Computed values

Q: What does RPBE//rev-vdW-DF2 give for the reaction Ru(CH2CHCHCH2)(PhEt)* + O* → Ru(cyclo[C(CHCH3)CHCHCHCHCH])(CH2CHCHCH2)* + OH* on Ru(0001) precovered with 5.0 O per nm² (1.59 nm² cell, PhEt: ethylbenzene) (remark: a pose with a barely broken bond is lower; an adsorbed state may be short-lived)?
A: The transition-state energy relative to the separately adsorbed reactants is 0.97 eV.

Task: estimate the optB88-vdW//rev-vdW-DF2 result for the reaction MoH2(EtCp)2* + H* → MoH2(EtCp)* + EtCpH* on Mo(110) precovered with 9.1 H per nm² (1.75 nm² cell, EtCpH: 1-ethylcyclopentadiene) (remark: the same calculation in rev-vdW-DF2 missed its lab check on clean surfaces' barriers; an adsorbate's ring lies on the surface, and has nearly left its metal; the barrier may be too low, as DFT didn't follow the whole path; DFT didn't follow the whole path).
Answer: transition-state energy relative to the separately adsorbed reactants 2.85 eV

Task: estimate the r2SCAN+rVV10//rev-vdW-DF2 result for the reaction Rh(MeCp)(chd)* + O* → Rh(cyclo[C(CH2)CHCHCHCH])(chd)* + OH* on Rh(100) (chd: 1,3-cyclohexadiene) (remark: the same calculation in rev-vdW-DF2 missed its lab check; an adsorbed state has a lower form, perhaps behind a barrier).
Answer: transition-state energy relative to the separately adsorbed reactants 0.78 eV

Q: What does rev-vdW-DF2 give for the surface reaction ZrBr4* + SiI3* → ZrBr3* + SiBrI3* on the Si-terminated ZrSi2(021) surface (axes c < a < b) (remark: this method missed its lab check; only an estimate, as no saddle converged; the top lies below the separated reactants or products)?
A: The transition-state energy relative to the separately adsorbed reactants is 0.33 eV.

Q: What does RPBE//rev-vdW-DF2 give for the reaction Ti(N(CH3)2)2Cl2* + H* → Ti(N(CH3)2)Cl2* + HN(CH3)2* on Si-terminated C49-TiSi2(021) (axes a < c < b)?
A: The transition-state energy relative to the separately adsorbed reactants is 1.92 eV.

Task: estimate the r2SCAN+rVV10//rev-vdW-DF2 result for the elementary step hfac* + CH3OH* → H(hfac)* + CH3O* over Ir(211) (Hhfac: hexafluoroacetylacetone (enol), hfac: hexafluoroacetylacetonate) (remark: the same calculation in rev-vdW-DF2 missed its lab check).
Answer: transition-state energy relative to the separately adsorbed reactants 0.17 eV

Q: What does r2SCAN+rVV10//rev-vdW-DF2 give for the reaction of adsorbed AlH3 with adsorbed CuI to form adsorbed AlH3I and an adsorbed copper atom on Al/Cu-terminated θ-CuAl2(101) (remark: the same calculation in rev-vdW-DF2 missed its lab check; further bonds break past the saddle)?
A: The transition-state energy relative to the separately adsorbed reactants is 0.23 eV.

Task: estimate the rev-vdW-DF2 result for the surface reaction MoCl4* + SiCl3* → MoCl3* + SiCl4* on the mixed Mo/Si-terminated (110) surface of tetragonal MoSi2 (remark: this method missed its lab check).
Answer: transition-state energy relative to the separately adsorbed reactants 1.07 eV

Q: What does RPBE//rev-vdW-DF2 give for the reaction Ni(EtCp)2* + H* → Ni(EtCp)* + EtCpH* on Ni/Si-terminated NiSi(111) precovered with 2.6 H per nm² (1.54 nm² cell, EtCpH: 1-ethylcyclopentadiene) (remark: the layer rearranges into a higher form than its reference, and a lower one may exist; the barrier may be too low, as DFT didn't follow the whole path; DFT didn't follow the whole path; the saddle is mainly another motion than the bond's breaking)?
A: The transition-state energy relative to the separately adsorbed reactants is 1.10 eV.

Q: What does rev-vdW-DF2 give for the surface reaction CHCHCHCHCH* + O* ⟶ CHCHCHCHC* + OH* on the Pt(111) slab (remark: this method missed its lab check)?
A: The transition-state energy relative to the separately adsorbed reactants is 1.29 eV.

Q: What does r2SCAN+rVV10//rev-vdW-DF2 give for the reaction ZrCp2Cl2* + AlCl3* → ZrCp2Cl* + AlCl4* on Al-terminated D023-ZrAl3(110) (remark: the same calculation in rev-vdW-DF2 missed its lab check; a lower minimum lies just before the saddle; only an estimate, as no saddle converged; further bonds break past the saddle)?
A: The transition-state energy relative to the separately adsorbed reactants is 0.44 eV.

Task: estimate the optB88-vdW//rev-vdW-DF2 result for the reaction Hf(CH3O)(MeCp)2(NH)* + H* → Hf(MeCp)2(NH)* + CH3OH* on Hf/N-terminated HfN(100) (remark: the same calculation in rev-vdW-DF2 missed its lab check; a much lower path may exist; only an estimate, as no saddle converged).
Answer: transition-state energy relative to the separately adsorbed reactants 3.14 eV

Task: estimate the rev-vdW-DF2 result for the reaction Ni(dmap)* + H* → Ni* + Hdmap* on Al-terminated Ni2Al3(10-11) (Hdmap: 1-dimethylamino-2-propanol, dmap: 1-dimethylamino-2-propoxide) (remark: this method missed its lab check; the saddle is only one stage's, and another may be higher; DFT didn't follow the whole path).
Answer: transition-state energy relative to the separately adsorbed reactants 2.17 eV

Q: What does rev-vdW-DF2 give for the step in which adsorbed Al(C2H5)3Cl and adsorbed RuCl(CO)3 react to give adsorbed Al(C2H5)2Cl and adsorbed Ru(C2H5)Cl(CO)3 on Al/Ru-terminated RuAl(110) (remark: this method missed its lab check; a bond is so stretched that an adsorbate may be little more than its pieces; a lower path, on which other bonds change too, may exist; the barrier may be far too high, as the path may not begin at the reactant's lowest pose; only an estimate, as no saddle converged)?
A: The transition-state energy relative to the separately adsorbed reactants is 2.06 eV.

Q: What does RPBE//rev-vdW-DF2 give for the reaction AlH(CH3)2I(a) + Cu(a) → AlH(CH3)I(a) + Cu(CH3)(a) on Al/Cu-terminated (001) η2-CuAl (axis setting b < c < a)?
A: The transition-state energy relative to the separately adsorbed reactants is 0.76 eV.

Q: What does r2SCAN+rVV10//rev-vdW-DF2 give for the reaction step from Zn(C2H5)2* and WO2Cl2* to Zn(C2H5)2Cl* and WO2Cl* on the W(110) facet (remark: the same calculation in rev-vdW-DF2 missed its lab check; a pose with a barely broken bond is lower; the path's real top is probably higher; only an estimate, as no saddle converged)?
A: The transition-state energy relative to the separately adsorbed reactants is 1.78 eV.

Task: estimate the r2SCAN+rVV10//rev-vdW-DF2 result for the reaction Si3H8* + Cl* → SiH3SiH2SiH2* + HCl* on Si-terminated PtSi(011) (axes b < a < c) precovered with 6.3 Cl per nm² (1.58 nm² cell) (remark: the same calculation in rev-vdW-DF2 missed its lab check on clean surfaces' barriers; the layer rearranges into a higher form than its reference, and a lower one may exist).
Answer: transition-state energy relative to the separately adsorbed reactants 1.61 eV